Calculated properties

We ran ωB97M-V/C-PCM//B3LYP-D4 on the aqueous cleavage of the Si-C bond of SiF3-CH2Cl (a cluster model of a low-k film, as made or after a plasma) by acid hydrolysis with H3O⁺ (3 further explicit waters, etchant at 1 mol/L, associative path) (remark: this method missed its lab check; the change with temperature is unreliable; probably too high, as the hydronium must stay beside the bond) and found that its log10 of the Eyring rate per bond in s⁻¹ (80 °C, 1 mol/L of etchant) is -17.6 and its log10 of the Eyring rate per bond in s⁻¹ (160 °C, 1 mol/L of etchant) is -14.0.
We ran optB88-vdW//rev-vdW-DF2 on RuF5 on Zn-precovered Ru(0001) (15.7 Zn/nm²) (1.02 nm² surface supercell) (remark: the same calculation in rev-vdW-DF2 missed its lab check on clean surfaces; an adsorbed state may be short-lived; it may split as it lands) and found that its adsorption energy (negative if bound) is -3.06 eV and its change in adsorption energy from the clean surface (positive if weaker) is 1.45 eV.
We ran PBEsol on rescaled r²SCAN geometries on a free-standing (111) slab, 1.19 nm thick, of cubic Ag (No. 225) (5 atomic planes, ordered array of 6.9 Cl adatoms per nm² on the upper surface, at 300 K, current flow in the [1$\bar{2}$1] direction) (remark: not checked against measurements; the adsorbed atoms are so close that they probably repel and overlap) and found that its ballistic conductance per width is 11.6 G₀/nm, its ballistic conductance per cross-sectional area is 0.767 ×10¹⁵ S/m², its ratio to the bulk's ballistic conductance per area is 0.867, its ratio to the bulk's conductivity (at the same constant relaxation time) is 0.575 and its ratio to the clean film's ballistic conductance (along the same crystal direction) is 0.883.
We ran LAK on r²SCAN geometries on an O atom (bonded to 3 In and 1 Zn; 3.71 Å from the defect) at interstitial H (charge +1; as a hydroxyl; nearest metals In at 2.6 Å, Ga at 2.7 Å, In at 2.7 Å, In at 2.9 Å and In at 3.0 Å) in amorphous mixed oxide of indium, gallium and zinc in the atomic proportions 3:1:1 (remark: such values missed their lab check; a learned potential made the glass; the sign means little, as η is near 1) and found that its quadrupole coupling C_Q of ¹⁷O is 2.15 MHz.
When a surface O atom (bonded to 2 H; accepting an H bond from O, donating an H bond to F, donating an H bond to O; 0.2 Å above the adsorbate-free surface's top heavy atom) beside reacted HF (split into F (on Al) and H2O (with OH from the slab, with no bond to the surface)) on Al$_{2}$O$_{3}$(0001) (α phase, hydroxylated, terminal OH: 5.1 nm⁻², bridging OH: 5.1 nm⁻²) (surface coverage 0.73 nm⁻²) is calculated with HSE06 ΔSCF on r²SCAN+rVV10 geometries (remark: its lab check passed, but had no case like this; other products may be lower), the core-level O 1s binding energy (from the vacuum level of the adsorbate-free surface, calibrated to one measured line) is 538.58 eV and the core-level O 1s binding-energy shift (relative to the substrate's own line) is 2.09 eV.
When octafluorocyclobutane adsorbed on bare β-Si3N4(0001) (undissociated, 0.67 molecules/nm²) is calculated with r²SCAN+rVV10 (remark: the surface is metastable, as it has a lower form; at best metastable, as a reacted form is lower in r2SCAN+rVV10), the net Bader charge on the adsorbate is -0.05 e and the vacuum level shift on adsorption is -0.48 eV.
We ran r2SCAN on interstitial hydrogen in amorphous indium gallium zinc oxide (In:Ga:Zn = 5:1:3) (averaged across samples, E$_{F}$ at the CBM, relative to half the H$_{2}$ energy) (remark: a learned potential made the glass; the activation energy is too high, to judge by measurements) and found that its lowest formation energy plus long-range migration barrier (charge +1) is -0.24 eV.
When a missing carbon atom at the silicon-terminated core of the 90° Shockley partial in cubic SiC (No. 216) (Burgers vector 1/6⟨112⟩, line along ⟨110⟩, glide plane (111), core structure: glide set, with the double-period reconstruction, one defect per 12.3 Å of line) is calculated with r2SCAN (remark: this method missed its lab check in Si), the binding energy to the dislocation (positive if they attract, Fermi level 0.52 eV above the valence band) is 1.37 eV and the binding energy to the dislocation (positive if they attract, Fermi level 1.72 eV above the valence band) is 2.60 eV.
When Au on In's site in bixbyite In2O3 (Ia-3) (on the In site with 6 O neighbours at a mean 2.18 Å, net spin 0 μB at charge +2 and 1 μB at charge +1) is calculated with DD-r²SCAN (remark: one charge is never the lowest (negative U); the carrier changes its orbital on the way; from an extrapolated curve; such barriers missed their lab check, and real ones can be far lower), the classical capture barrier from the configuration-coordinate curves (electron capture at charge +2) is 0.03 eV.
When the reaction Me* + H* → CH4 (ligand's removal by adsorbed hydrogen; following CH4 → Me* + H*) on Ta(110) clean surface (surface cell area 1.23 nm²) is calculated with rev-vdW-DF2//r²SCAN+rVV10 (remark: not checked against measurements), the reaction energy (to the separated products) is 1.33 eV, the reaction energy (to the adsorbed products, before desorption) is 1.23 eV and the desorption energy of the gaseous product is 0.10 eV.
We ran rev-vdW-DF2 on adsorbed CHCHC on θ-CuAl$_{2}$(101) with mixed Al/Cu termination and found that its net Bader charge on the adsorbate is -2.66 e, its work function change on adsorption (one adsorbate per 1.41 nm²) is -0.15 eV and its highest harmonic wavenumber of the adsorbate is 3033 cm-1.
When Al(acetylacetonato)(CH$_{3}$)$_{2}$ on a (111)-oriented Mo substrate (acac: acetylacetonate) is calculated with rev-vdW-DF2, the C-O bond length within the adsorbate is 1.40 Å.
When interstitial Ti in zinc blende GaAs (charge +2, spin 1, about C3v symmetry, nucleus: As with 4 Ga at 2.48 to 2.52 Å and 1 Ti at 2.87 Å, 2.87 Å from the atom with the most spin, mean of 3 alike) is calculated with PBEsol on HSE06 geometries, the quadrupole coupling eQVzz/h of ⁷⁵As is -24.3 MHz and the net spin on the atom (in its Voronoi cell) is 0.067 electrons.
When a C–C defect pair (C$_\text{i}$–C$_\text{i}$) in cubic diamond (C) (charge 0, C1 symmetry, local vibrational mode: the 2nd highest of 5 found about its light atoms) is calculated with PBEsol at r²SCAN's lattice (remark: the defect has a further local mode, which wasn't calculated), the harmonic wavenumber is 1838 cm-1.
When the product-side complex on the gas-phase ligand-exchange pathway from WOCl$_{4}$ + Ga(CH$_{3}$)$_{3}$ to WO(CH$_{3}$)Cl$_{3}$ + Ga(CH$_{3}$)$_{2}$Cl (spin-zero state) is calculated with ωB97X-D3(BJ), the entropy at 298 K and 1 bar relative to the separated reactants is -173.5 J/(mol K), the Cl-Ga distance (additional bond between the two reactants) is 2.41 Å, the Cl-Ga Mayer bond order (additional bond between the two reactants) is 0.43 and the total Hirshfeld charge on the first reactant's atoms is -0.06 e.
When an O atom (bonded to 4 Zn; 2.91 Å from the defect) at an O vacancy (charge 0; the missing O was bonded to 1 Ga and 3 Zn; nearest metals Zn at 1.4 Å, Zn at 1.8 Å, Zn at 1.9 Å, Ga at 3.0 Å and Zn at 3.4 Å) in amorphous Ga-Zn oxide (Ga:Zn = 1:5) is calculated with LAK on r²SCAN geometries (remark: such values missed their lab check; a learned potential made the glass; includes a lasting rearrangement of the glass), the quadrupole coupling C_Q of ¹⁷O is 0.72 MHz.